We ran DFT-r2SCAN on P substituting for Si (site 7 of 11) in SnSi11 (space group P3m1) (1 in 44) (remark: doubtful) and found that its net spin moment of the cell is 0.335 μB and its largest spin moment on one atom is 0.016 μB.

We ran DFT-PBE on a substitutional palladium impurity at the cobalt site (PdCo) in B2 CoAl (site fraction 1/16) and found that its net spin moment of the cell is 0.429 μB and its largest spin moment on one atom is 0.225 μB.